Computed values

Within r²SCAN, Na4MgSi2Se6 (C2) is found to have a V/N of 23.6 Å³ per atom. Li6Ni13Si6O32 (C2/m) was studied in r2SCAN+U, where its E$_f$ equals -1.91 eV/atom.